Calculations on triclinic CuNbO₃ (P1̄) with r2SCAN yield a formation energy of -2.13 eV atom⁻¹.
Calculations on orthorhombic CaCeHfPN₅ (Fmmm) with r2SCAN yield a formation energy of -1.40 eV atom⁻¹.